crystal  space group  case  theory  result  observed
TiO2  P3221  +2.4% biaxial strain in the (0001) plane  DFT-r2SCAN  theoretical VBM–CBM gap 3.8 eV  unstrained TiO2 (anatase, I41/amd): band gap 3.18 eV
VTa2NbSe8  Pmmm  -  DFT-PBEsol  volumetric mass density 7.141 g/cc; ⟨dNN⟩ 2.500 Å; a 3.406 Å; unit-cell parameter b 8.784 Å; c-axis length 8.840 Å; mean distance between the selenium site and the 3 closest atoms 2.525 Å  -